Simulation summary

We ran r2SCAN+rVV10 on rescaled PBEsol geometries on the Al solute atom at the (110) surface of W (Im-3m, cubic) (non-reconstructed (5 4 -1) slab, steps ∥ [1-11], 11.6 Å terraces, 8.2 Å of step per Al atom) (remark: this method missed its lab check) and found that its energetic preference for the best step site over the best terrace site (positive for accumulation at steps) is 0.23 eV, its change in step energy per unit length on moving Al from the terrace to the step is -29 meV/Å, its log10 enrichment factor of the preferred step site over the preferred terrace site from dilute-limit Boltzmann statistics at 25 °C is 4.0, its log10 enrichment factor of the preferred step site over the preferred terrace site from dilute-limit Boltzmann statistics at 200 °C is 2.5 and its log10 enrichment factor of the preferred step site over the preferred terrace site from dilute-limit Boltzmann statistics at 400 °C is 1.8. When (CH3)3CNH2* → CH3C(CH2)(CH3)NH2* + H* on Ir(111) at an hfac precoverage of 1.9 nm⁻² (1.61 nm² cell, hfac: hexafluoroacetylacetonate) is calculated with r2SCAN+rVV10//rev-vdW-DF2 (remark: the same calculation in rev-vdW-DF2 missed its lab check on clean surfaces' barriers; any barrier to entering the layer is left out), the Ea,app (from the gas-phase reactant) is -1.84 eV. When a Cd_Si center in diamond cubic Si (total magnetic moment 3 μB for q = +1 and 2 μB for q = 0) is calculated with HISS (remark: the spin is unsure; such values missed their lab check), the Eem^vert (e⁻ capture, initial q = +1) is 0.94 eV, the vertical photoionisation energy for electron release from charge state 0 is 1.26 eV, the vertical optical emission energy, defect to valence band, charge 0 before capture is 0.16 eV and the vertical photoionization energy for hole emission from charge state +1 is 0.47 eV. When the Si_Al-Si_Al associate in θ-Al2O3 (charge +1, spin 1/2, on the Al site with 4 O at a mean 1.77 Å and the Al site with 4 O at a mean 1.77 Å, about Cs symmetry, nucleus: O with 1 Si at 1.71 Å and 3 Al at 2.00 to 2.06 Å, 1.71 Å from the atom with the most spin, mean of 2 alike) is calculated with r2SCAN on HSE06 geometries (remark: this charge is never the stable one), the ¹⁷O CQ is -3.32 MHz and the Voronoi spin population of the atom is 0.056 electrons. We ran dielectric-dependent range-separated hybrid r2SCAN on free-standing GaSe monolayer with an K adatom and found that its most stable charge state for EF at midgap is 1 e, its maximum stable defect charge q_max is 1 e and its smallest stable q (signed) is -1 e. We ran HSE on Ge on Si's site next to a vacancy of O in α-quartz SiO2 (P3221) (net spin 1 μB at charge -1 and 0 μB at charge -2) (remark: the same atoms are lower as another defect; such values missed their lab check) and found that its Franck–Condon energy EFC in final charge state -1, from the ground-state geometry of initial charge state -2 is 1.44 eV, its mean number of phonons emitted (Huang–Rhys factor) on relaxing in charge state -1 from the charge -2 geometry is 51, its effective phonon energy at charge -1, -1/-2 configuration coordinate is 23 meV, its Franck–Condon energy EFC in final charge state -2, from the ground-state geometry of initial charge state -1 is 1.48 eV, its mean number of phonons emitted (Huang–Rhys factor) on relaxing in charge state -2 from the charge -1 geometry is 48 and its effective phonon energy at charge -2, -1/-2 configuration coordinate is 25 meV. We ran DFT-LDA on a bilayer of GaSe-type Ga2SSe (S-Ga-Ga-Se from the bottom) in AbbA CaaC stacking (anion positions in capital letters, lowest atomic plane first) (remark: not checked against measurements) and found that its ΔE vs. AbbA BccB stacking is 3.72 meV per unit cell, its vdW gap d_vdW (atomic plane to atomic plane) is 3.080 Å, its electrostatic potential difference (vacuum above minus vacuum below) is 433.8 mV, its rigid-layer shear mode frequency is 14.5 cm⁻¹ and its interlayer breathing mode frequency in the rigid-layer approximation is 26.8 cm⁻¹. We ran r2SCAN+rVV10 on an adsorbed Al monomer on compressively strained Rh(111) (3%, biaxial) (remark: this method missed its lab check on metal adatoms; the slab's magnetism may be an artefact) and found that its atomic adsorption energy with respect to the isolated atom (negative means binding) is -4.560 eV. We ran r2SCAN on HSE06 geometries on a Ni_Mg center in B1 MgO (charge +1, spin 1/2, about D4h symmetry, nucleus: Ni with 6 O at 1.94 to 2.13 Å, part of the defect and with the most spin) (remark: transition-metal guests' couplings missed their lab check; the orbital term is left out, and may be large) and found that its ⁶¹Ni anisotropic hyperfine coupling (A∥ − A_iso)/2 is -64.2 MHz. We ran DD-r2SCAN on a N_i center in bixbyite In2O3 (N↑ − N↓ equivalent to 1 μB at q = +4 and 0 μB at q = +3, higher-lying local minimum at q = +3) (remark: the same atoms are lower as another defect; such values missed their lab check) and found that its Franck–Condon energy EFC in final charge state +4, from the ground-state geometry of initial charge state +3 is 1.58 eV, its mean number of phonons emitted (Huang–Rhys factor) on relaxing in charge state +4 from the charge +3 geometry is 45, its effective phonon energy at charge +4, +4/+3 configuration coordinate is 32 meV, its Franck–Condon energy EFC in final charge state +3, from the ground-state geometry of initial charge state +4 is 1.93 eV, its mean number of phonons emitted (Huang–Rhys factor) on relaxing in charge state +3 from the charge +4 geometry is 45 and its effective phonon energy at charge +3, +4/+3 configuration coordinate is 41 meV. When a Pt_i center in 3C-SiC (+2 charge state, 1 × 10²⁰ defects per cm³, excluding phonon scattering by free carriers) is calculated with r2SCAN + T-matrix and Boltzmann transport (remark: this method missed its lab check on dopants that give free carriers; the defect's scattering is probably a little low; may not be converged in the phonon mesh), the decrease in the lattice contribution to the thermal conductivity at 300 K is 74 % and the additional thermal resistivity at 300 K is 5.7 m K/kW. When an ordinary Si–N bond near the interface between the Si3N4 film and the polar surfaces of Al0.25Ga0.75N (1.1 Å into the amorphous Si3N4 from interface 2, the N face, (000-1), of Al0.25Ga0.75N against Si3N4, total charge 0, reaction: Si-N + H2O → Si-OH + H-N) is calculated with HISS (remark: one path at one site in one model; the bonds that change differ from those named; an end point may not be fully relaxed; may include a change elsewhere in the stack; more than one step, with one saddle converged; not checked against measurements), the transition-state energy relative to the isolated neutral site and gas-phase H2O is 1.86 eV.